Calculated properties

- 4H-silicon carbide, Co_C, 4H polytype, C k site, charge state -1, off-site Co resembling an interstitial-vacancy pair, free-carrier scattering neglected, defect concentration 1×10²⁰ cm⁻³, directionally averaged: r2SCAN + T-matrix and Boltzmann transport (remark: this method missed its lab check on dopants that give free carriers; the defect's scattering is probably a little low) lattice thermal conductivity κ_L at room temperature including only the force-constant perturbation of the defect 171 W/m·K